the reaction CH₂FCF₂(g) → CF₂(g) + CH₂F(g) (parent molecule: 1,1,2-trifluoroethyl radical) was studied in CCSD(T)//ωB97X-D3(BJ) (remark: not checked against measurements), where its bond dissociation energy at 0 K equals 2.34 eV.
Within CCSD(T)//ωB97X-D3(BJ), the gas-phase dissociation AuF → Au + F (remark: not checked against measurements) is found to have a bond dissociation energy at 0 K of 2.99 eV.
Within B2GP-PLYP-D3(BJ)//ωB97X-D3(BJ), the vapor-phase elimination of atomic I from SnF₂I to give SnF₂ (remark: not checked against measurements) is found to have a bond dissociation energy at 0 K of 0.52 eV.
Within B2GP-PLYP-D3(BJ)//ωB97X-D3(BJ), the vapor-phase elimination of atomic I from GeBr₂I to give GeBr₂ (remark: not checked against measurements) is found to have a bond dissociation energy at 0 K of 0.94 eV.
Within r²SCAN-D4//ωB97X-D3(BJ), the gas-phase dissociation ZnEt2(py) → ZnEt(py) + C2H5 (py: pyridine) (remark: not checked against measurements) is found to have a bond dissociation energy at 0 K of 2.39 eV.
Within r²SCAN-D4//ωB97X-D3(BJ), the vapor-phase elimination of atomic O from AlOCl to give AlCl (remark: not checked against measurements) is found to have a bond dissociation energy at 0 K of 4.55 eV.
Within PBE0-D3(BJ)//ωB97X-D3(BJ), the gas-phase dissociation MoCl2(PMe3) → MoCl(PMe3) + Cl (remark: not checked against measurements) is found to have a bond dissociation energy at 0 K of 4.05 eV.
Within B2GP-PLYP-D3(BJ)//ωB97X-D3(BJ), the gas-phase dissociation YCl3(C2H4) → YCl3 + C2H4 (remark: not checked against measurements) is found to have a bond dissociation energy at 0 K of 0.86 eV.
the gas-phase dissociation Al(iBu)2 → Al(iBu) + iBu was studied in B2GP-PLYP-D3(BJ)//ωB97X-D3(BJ) (remark: not checked against measurements), where its bond dissociation energy at 0 K equals 1.78 eV.
Within ωB97M-V//ωB97X-D3(BJ), the gas-phase dissociation IrCp(cod) → Ir(cod) + Cp (cod: 1,5-cyclooctadiene) (remark: not checked against measurements) is found to have a bond dissociation energy at 0 K of 5.06 eV.
the reaction LuO(g) → Lu(g) + O(g) was studied in r²SCAN-D4//ωB97X-D3(BJ) (remark: not checked against measurements; includes a large, rough spin-orbit shift; an atom's spin-orbit lowering may be too small), where its bond dissociation energy at 0 K equals 7.11 eV.
the gas-phase dissociation PH2(OMe) → PH2 + OCH3 was studied in r²SCAN-D4//ωB97X-D3(BJ) (remark: not checked against measurements), where its bond dissociation energy at 0 K equals 3.05 eV.